Calculated properties

SbAsO4 (space group P21/m) by r2SCAN+rVV10 -> energy above hull 30 meV/atom, cohesive energy 4.29 eV/atom, density 4.94 g/cm³, formation energy with spin-orbit coupling -1.404 eV/atom
Rb2TiSi3O9 (space group P63/m) by r²SCAN -> energy above hull 0.0 meV/atom, cohesive energy 6.02 eV/atom, density 3.60 g/cm³
BaGeB2Se6 (space group P1) by r²SCAN -> energy above hull 0.0 meV/atom, cohesive energy 4.06 eV/atom, density 5.02 g/cm³
Li2CdSiO4 (space group Pmn21) by r²SCAN -> energy above hull 0.0 meV/atom, cohesive energy 4.92 eV/atom, density 4.15 g/cm³